Computed values

According to r²SCAN+rVV10, monoclinic Nb₈Hf₈CsSi₁₆Sb₉Te₇ [Cm] has a volume of 22.8 Å³ per atom. According to rev-vdW-DF2, orthorhombic Sn₂IrSr [Cmcm] has a ρ_calc of 8.90 g cm⁻³, an energy relative to competing phases of -34 meV atom⁻¹ and an electronic DOS g(E_F) of 0.48 per eV per atom. At the r²SCAN level, monoclinic PtPd₃B₂ [Pm] shows a shear modulus of 46 GPa and an elastic modulus (E) of 128 GPa. According to r²SCAN, hexagonal Mo₃InKO₈ [P6₃mc] has a shear modulus of 31 GPa and an elastic modulus (E) of 78 GPa. At the r²SCAN level, cubic K₃PO₄ [P2₁3] shows a volume of 16.4 Å³ per atom. According to RPBE, orthorhombic BePd₅Mg₄ (0 1 0) [Cmmm] has a DFT-RPBE adsorption energy E_ads of C of 3.93 eV, a RPBE-calculated adsorption energy E_ads for CH₃ of 1.10 eV and a RPBE ΔΔE_ads (C − CH₃) of 2.83 eV. At the HSE06 level, tetragonal HgMg₃₈S₃₉ [P4] shows a calculated VBM–CBM gap of 2.84 eV. According to r²SCAN, monoclinic La₂Si₂O₇ [P2₁/m] has an incompressibility of 101 GPa. According to r²SCAN+rVV10, tetragonal Ag₂LiSbS₄ [I4̄] has a shear modulus of 12 GPa and an elastic modulus (E) of 32 GPa. According to r²SCAN, monoclinic Ga₂Zn₇Ge₃O₁₆ [P2] has a volume of 10.4 Å³ per atom. According to r²SCAN, KCuSc2Se4 [Cmcm] has a ρ_calc of 4.58 g cm⁻³, an energy relative to competing phases of 12 meV atom⁻¹ and an atomisation energy per atom of 4.44 eV atom⁻¹. At the r²SCAN level, triclinic Co₄Ge₃As [P1̄] shows a total magnetic moment per atom of 0.00 μ_B/atom. At the r²SCAN+rVV10 level, monoclinic MoErO₄Cl [C2/m] shows an incompressibility of 86 GPa. At the RPBE level, hexagonal PdTe (0001) shows a DFT-RPBE adsorption energy E_ads of O of 1.92 eV, a RPBE-calculated adsorption energy E_ads for OH of 0.92 eV and a RPBE ΔΔE_ads (O − OH) of 1.00 eV. According to r²SCAN, orthorhombic Os₂BaB₂ [Fddd] has a volume of 16.1 Å³ per atom. At the r²SCAN level, tetragonal Al₄Ag₈Y [I4/mmm] shows a shear modulus of 37 GPa and an elastic modulus (E) of 99 GPa. According to r²SCAN, A-type Dy₂O₃ (0001) (remark: 4f levels left out) has an ionization potential of 6.60 eV. According to r²SCAN+rVV10, monoclinic RuMg₂Cl₆ [C2/m] has a total magnetic moment per atom of 0.00 μ_B/atom. At the HSE06 level, cubic ordered Na₀.₁₂₅Li₁.₈₇₅O [F4̄3m] shows a calculated VBM–CBM gap of 6.57 eV. According to r²SCAN, Sc2CoIn [Fm-3m] has a ΔE_f of -0.38 eV atom⁻¹. According to r²SCAN, Ag2Pd2O7 [Pmmm] has a maximum on-site magnetic moment of 0.22 μB, a saturation magnetic polarisation J_s of 0.05 T, an unsigned degree of spin polarisation at E_F of 78 % and an energy of the lowest non-ferromagnetic order relative to the ferromagnetic state of 6 meV per magnetic atom. According to r²SCAN, hexagonal Co₉Fe₃Nb₂P₇ [P6̄] has a shear modulus of 123 GPa and an elastic modulus (E) of 315 GPa. According to a search for surface states (r²SCAN), trigonal Ga₄BaO₇ [P312] has a calculated portion of the bandgap spanned by surface states of 0.37 eV, a calculated extent of occupied surface states into the band gap of 0.28 eV and a calculated extent of unoccupied surface states into the band gap of 0.09 eV. According to r²SCAN+rVV10, NaAlSiTeSe2S [P1] has a ΔE_f of -0.86 eV atom⁻¹.